Computed values

r2SCAN gives an N vacancy with added H near the interface of Si2N2O on Si(001) (0.2 Å into the Si from interface 1) (remark: one site in one model; the defect moves or rebonds away from this site; includes a wider rearrangement of the stack; not checked against measurements) a binding energy (positive if bound) relative to interstitial H 4.5 Å into the amorphous Si2N2O (Fermi level at the VBM of Si) of -0.47 eV, a binding energy (positive if bound) relative to interstitial H 4.5 Å into the amorphous Si2N2O (Fermi level at mid-gap of Si) of 0.25 eV and a binding energy (positive if bound) relative to interstitial H 4.5 Å into the amorphous Si2N2O (Fermi level at the CBM of Si) of 0.41 eV.